Simulation summary

HSEsol gives HfIr2In (space group Fm-3m, No. 225) a computed band-gap energy of 0.00 eV.
HSE predicts that Cs2SiP2 (space group Ibam) (on the lattice of Cs2GeP2) has a computed band-gap energy of 2.03 eV.